Calculated properties

bromellite (beryllium oxide), Pt substitutional on Be (Pt_Be), with the pure elements as reservoirs / rev-vdW-DF2 with HSE06 band edges (remark: not converged with the cell's size; not checked against measurements) / ΔH_f (E_F = E_VBM + E_g/2) 11.07 eV / most stable charge state with the Fermi level at midgap -1 e